Calculated properties

We ran r2SCAN meta-GGA on Ag₂HgSnS₂Se₂ [Cm] and found that its crystallographic density D_x is 5.958 g/cc, its mean nearest-neighbor separation is 2.508 Å, its unit cell dimension a is 12.12 Å, its cell length b is 8.341 Å, its c lattice constant is 8.346 Å and its lattice angle β of the conventional cell is 90.19 °.
When cubic perovskite AgNiF₃ is calculated with r2SCAN meta-GGA (remark: doubtful), the hole effective mass (harmonic mean over directions) is 8.273 m_0.
We ran r²SCAN+SOC on CaPb3Ge2O8 [C2] (remark: doubtful) and found that its hole effective mass (harmonic mean over directions) is 1.830 m_0.
When C₆H₈N₂O₂ [P2₁/c] is calculated with r²SCAN+D4, the hole effective mass (harmonic mean over directions) is 2.876 m_0.
We ran BLYP on TiMnRuAl [F4̄3m] (collinear uudd ordering) and found that its magnetic moment per atom is 0.00 μB per atom.
When Sc₄AgZn₂Al [C2] is calculated with PET-MAD-S 1.6 (machine-learned potential), the isotropic aggregate V_S is 2.982 km/s and the Debye characteristic temperature from elastic data is 368.4 K.
When Mg3La2O6 [R3m] is calculated with evGW@r²SCAN, the calculated minimum direct band gap is 3.792 eV.
We ran r2SCAN meta-GGA on Sc₂MnCdC [P4/mmm] (lattice parameters set to Sc₂MnAuC values) and found that its spin polarization around the Fermi energy is -6.81 % and its largest local magnetic moment (spin contribution) is 3.154 μB.